Calculated properties

| compound | system | theory | remark | result |
|---|---|---|---|---|
| thermal ALD of Ni on Ni(111) using NiCl$_{2}$ and Zn(C$_{2}$H$_{5}$)$_{2}$ | doses: 10 Pa for 2 s then 100 Pa for 10 s, with 5 s purges | a mean-field microkinetic model on rev-vdW-DF2 (worse than guessing on published processes) | this model missed its lab check; growth may be false or begin too cold, as the functionals may put it too far downhill; by-products leave only because the model's crowding weakens their binding; unlimited, CVD-like growth from an endless supply of gas, with solid C favoured | net Ni growth per cycle (400 °C) 1.6 atoms/nm² |
| thermal atomic layer deposition of NiSi on NiSi(010) (Ni/Si-terminated, axes b < a < c), first dose NiCl$_{2}$, second dose SiH$_{3}$N(CH$_{3}$)$_{2}$ | doses: 10 Pa for 2 s then 100 Pa for 10 s, with 5 s purges | a mean-field microkinetic model on rev-vdW-DF2 (worse than guessing on published processes) | this model missed its lab check; growth may be false or begin too cold, as the functionals may put it too far downhill; growth from the precursor alone may be false; some by-products' volatility is assumed; saturation is unsure, as dense layers rebuild the surface; self-limited growth, off the film's composition, with solid C favoured; the amount may depend on the film's assumed reach; growth may be false, as a reactant would probably just condense | net Ni growth per cycle (200 °C) 26 atoms/nm²; net Si growth per cycle (200 °C) 52 atoms/nm² |